Computed values

Task: estimate the r2SCAN+rVV10 result for As5Ga4In (space group Imm2, no. 44).
Answer: density 5.42 g/cm³, energy above competing phases 11 meV/atom and cohesive energy 3.42 eV/atom

Task: estimate the r2SCAN+rVV10 result for BiIn2Se3 (space group Immm, no. 71).
Answer: density 7.02 g/cm³, energy above competing phases 121 meV/atom, cohesive energy 3.11 eV/atom and states at Fermi level 0.32 per eV per atom

Q: What does r2SCAN meta-GGA give for λ-BO3Pr?
A: The density is 5.51 g/cm³ and the energy above competing phases is -93 meV/atom.

Measurements on Fe2Si (phase not stated) find a density of 7 g/cm³.
Task: estimate the r2SCAN meta-GGA result for Fe2Si (space group P-3m1, no. 164).
Answer: density 7.33 g/cm³, energy above competing phases 28 meV/atom, cohesive energy 4.87 eV/atom and states at Fermi level 0.27 per eV per atom

Q: What does r2SCAN meta-GGA give for C14 Laves phase NbFe2 (space group P63/mmc)?
A: The density is 8.28 g/cm³, the energy above competing phases is 2 meV/atom, the cohesive energy is 5.27 eV/atom and the states at Fermi level is 0.89 per eV per atom.

Task: estimate the r2SCAN meta-GGA result for AlN2Ti (space group P4/mmm, no. 123).
Answer: density 4.74 g/cm³, energy above competing phases 267 meV/atom, cohesive energy 5.98 eV/atom and states at Fermi level 0.25 per eV per atom

Task: estimate the r2SCAN meta-GGA result for La3Ni3Zn (space group Cmcm, no. 63).
Answer: density 7.43 g/cm³, energy above competing phases 0 meV/atom, cohesive energy 4.19 eV/atom and states at Fermi level 0.74 per eV per atom

Task: estimate the r2SCAN+rVV10 result for Ga2Li2S6Si (space group Fdd2, no. 43).
Answer: density 2.70 g/cm³, energy above competing phases 34 meV/atom and cohesive energy 3.99 eV/atom